First-principles data

* bare diamond(100), with symmetric dimers (2×1), etch step NF3(g) → F (on 1 C) + NF2 (near the surface, with no covalent bond to it) (NF3 breaking its N-F bond), 1.01 nm² cell: transition-state theory on r2SCAN+rVV10 (remark: not checked against measurements; r2SCAN+rVV10's magnetism here may be an artefact) log10 of the forward rate per vacant site (s⁻¹) from the gas at a reactant partial pressure of 1 Torr and 25 °C -0.2, log10 of the forward rate per vacant site (s⁻¹) from the gas at a reactant partial pressure of 1 Torr and 250 °C 1.0, log10 of the forward rate per vacant site (s⁻¹) from the gas at a reactant partial pressure of 1 Torr and 600 °C 1.9, log₁₀ of the surface reaction rate constant k (s⁻¹) from the adsorbed state at 25 °C 7.1, log₁₀ of the surface reaction rate constant k (s⁻¹) from the adsorbed state at 250 °C 9.2
* tetragonal GeO2, Ru substitutional on Ge (Ru(Ge)), charge 0, spin 1, about D2h symmetry: PBEsol on HSE06 geometries total spin population on the Ge atoms 0.01 electrons, total spin population on the O atoms 0.67 electrons, total spin population on the Ru atoms 1.32 electrons
* the reaction MoHCp(CO)3* → MoHCp(CO)2* + CO* on Mo(110) precovered with 11.4 H per nm², 1.75 nm² cell: RPBE//rev-vdW-DF2 (remark: it may split as it lands; the saddle has no imaginary mode on a rigid slab; DFT didn't follow the whole path; the saddle is mainly another motion than the bond's breaking; the top lies below the separated reactants or products) activation energy from the adsorbed reactant -0.03 eV
* pristine (101) facet of anatase TiO2, surface Ti atom (bonded to 5 O, and to Cl of the adsorbate; 0.7 Å below the adsorbate-free surface's top heavy atom) beside reacted SiH2Cl2 (split into ClH2Si (on O and Ti) and Cl (on Ti)), coverage 0.86 per nm²: r2SCAN+rVV10 (remark: other products may be lower) d_min(Ti–O) 1.90 Å, max. Ti-O bond distance 2.11 Å, bond length between surface Ti and adsorbate Cl 2.32 Å
* gas-phase reaction CF2C(OH)CHC(CF3)OH → CF2CCHC(CF3)O + H2O: rev-vdW-DF2//PBE0-D3(BJ) (remark: the same calculation in ωB97M-V missed its lab check on main-group barriers) Eyring activation enthalpy at 298 K (single step) 153.0 kJ mol⁻¹
* amorphous indium gallium zinc oxide with an atomic ratio of In:Ga:Zn = 5:1:3, metal with a share of the trapped electrons at an O vacancy holding one H (charge -1; with two electrons trapped on metals): HSE06 on r2SCAN geometries (remark: such values missed their lab check, which had only other elements; a learned potential made the glass; most sites may ionize in a larger cell; most sites are probably less stable than at charge +1) site-averaged magnitude of C_Q for ¹¹⁵In (30 sites with In in that position) 265 MHz, unsigned quadrupolar coupling C_Q of the ¹¹⁵In nucleus, lowest value among 30 sites where the species is In 88 MHz, max abs(C_Q) for ¹¹⁵In over 30 sites where that atom is In 443 MHz, ¹¹⁵In C_Q magnitude std. dev. (1σ, 30 In sites) 92 MHz, average absolute ¹¹⁵In quadrupole coupling constant C_Q for the 20 sites where In is bonded to 4 O 253 MHz, average absolute ¹¹⁵In quadrupole coupling constant C_Q for the 6 sites where In is bonded to 5 O 205 MHz
* NiSi [Pnma], one extra Si atom, having taken the site of one Ni, which it pushed off: PBEsol + dilute-defect thermodynamics (remark: not checked against measurements) effective energy of formation of the defect at low temperature, stoichiometric crystal 3.03 eV
* amorphous form of In2O3, In atom (bonded to 4 O; 3.39 Å from the defect) at an O vacancy holding two H (charge +2; as one H on metal and a hydroxyl; the missing O was bonded to 4 In; nearest metals In at 2.1 Å, In at 2.1 Å, In at 2.4 Å, In at 2.6 Å and In at 3.5 Å): r2SCAN meta-GGA (remark: not checked against measurements; a learned potential made the glass; without the cell's charged background, about 0.2 eV higher per unit of positive charge; with the core hole its sign may differ) In 1s XPS binding energy shift (initial-state approximation) referenced to the mean of all In sites in the defect-free film 0.41 eV, defect-induced initial-state shift in the In 1s binding energy of the same atom 0.07 eV
* β-Si3N4, Rh substitutional on Si (Rh(Si)), charge 0, spin 1/2, about Cs symmetry, nucleus: Rh with 4 N at 1.84 to 2.00 Å, part of the defect and with the most spin: HSE06 hybrid DFT Voronoi spin population of the atom 0.570 electrons, s contribution to the site's PAW-sphere spin magnetisation 0.001 electrons, local p-channel spin population (PAW-sphere projection) 0.045 electrons, d contribution to the site's PAW-sphere spin magnetisation 0.495 electrons, f-orbital spin population in the atom's PAW sphere 0.001 electrons
* the aqueous cleavage of the Si-Si bond of SiF3-SiH2BH3⁻ (a cluster model of boron-doped silicon) by F⁻, 3 further explicit waters, etchant at 1 mol/L, associative path: ωB97M-V/C-PCM//B3LYP-D4 (remark: this method missed its lab check; the change with temperature is unreliable; continuum solvation is poor at so high a charge; a lower path may exist) log10 k (Eyring, per bond, k in s⁻¹, 80 °C, 1 M etchant) -8.1
* H-terminated Ge(111) (one H per surface Ge atom), etch step (*Ge)3GeH + F(g) → (*Ge)3Ge• + HF(g) (F• taking H), 1.25 nm² cell: HSE06-D3(BJ)//r2SCAN+rVV10 (remark: its k-points omit Γ, so the gap may be too wide) calculated pre-reaction bandgap of the thin slab with surface states 1.82 eV, vacuum-aligned HOMO level of the starting slab -4.88 eV, lowest unoccupied orbital energy of the initial slab on the absolute vacuum scale -3.06 eV, calculated post-step slab gap (thin slab, incl. surface states, free of gaseous products) 0.92 eV, slab HOMO energy vs. vacuum after reaction, with any gas-phase product removed -4.88 eV, lowest unoccupied energy level of the slab relative to vacuum after the reaction step and removal of any gaseous product -3.96 eV
* Sn(NMe2)4 adsorbed on bare monoclinic HfO2(001), coverage 0.95 per nm², intact: HSE06-D3//r2SCAN+rVV10 (remark: not checked against measurements; the clean slab may have lower forms) adsorption energy, negative when adsorption is favourable -4.41 eV
* Nb [Im-3m], Ti-O pair (Ti on Nb's site and interstitial O), 108-site supercell, 1.95 Å apart, sharing 4 host neighbours, O beside 5 Nb: r2SCAN meta-GGA (remark: not checked against measurements) E_bind (> 0 attractive, < 0 repulsive) 0.510 eV
* ordered Mg0.25Zn0.75Se [P-43m], W in an interstitial position (W(i)), an ordered alloy: DD-RSH-CAM (remark: a lower state may be missing; this method missed its lab check on levels) zero-phonon line for electron capture in charge state +3 2.02 eV, Franck–Condon shift for electron capture at charge +3 0.28 eV, average phonon energy for electron capture in charge state +3 27 meV, lower limit on the Huang–Rhys factor for electron capture by a center of charge +3 10.3, classical ΔEb for nonradiative electron capture at charge +3 2.73 eV, free-to-bound emission peak (radiative electron capture, initial q = +3) 1.75 eV
* the aqueous cleavage of the Si-O bond of Si(OSi(OH)3)F2-OSi(OH)3 (a cluster model of SiO2) by acid hydrolysis with H3O⁺, 3 further explicit waters, etchant at 1 mol/L, associative path: r2SCAN-D4/SMD//B3LYP-D4 (remark: this method missed its lab check; probably too high, as the hydronium must stay beside the bond) ΔG(separated reactants → reactant complex) at 25 °C 17.6 kJ mol⁻¹, activation free energy from the separated reactants to the first transition state (Si–O bond formation) at 25 °C 52.7 kJ mol⁻¹, Gibbs free energy of the first intermediate (adduct) relative to the separated reactants at 25 °C 50.0 kJ mol⁻¹, G(TS2) − G(separated reactants) for H transfer at 25 °C 71.3 kJ mol⁻¹, G(INT2, adduct) − G(separated reactants) at 25 °C 69.5 kJ mol⁻¹, relative Gibbs energy of the third transition state (hydrogen transfer, 25 °C, separated reactants = 0) 70.7 kJ mol⁻¹
* splitting of Ge(OH)-OGeOH (GeO model cluster) at the Ge–O bond by H2O2 (its O–O bond remaining unbroken) under aqueous conditions, 3 further explicit waters, etchant at 1 mol/L, associative path: r2SCAN-D4/SMD//B3LYP-D4 (remark: this method missed its lab check) ΔG(separated reactants → reactant complex) at 25 °C 22.5 kJ mol⁻¹, Gibbs free energy of the first intermediate (adduct) relative to the separated reactants at 25 °C -17.4 kJ mol⁻¹, ΔG‡ of TS2 (3 H transfers) measured from the separated reactants at 25 °C 0.5 kJ mol⁻¹, G(INT2, adduct) − G(separated reactants) at 25 °C -1.3 kJ mol⁻¹, ΔG(separated reactants → product complex) at 25 °C -11.7 kJ mol⁻¹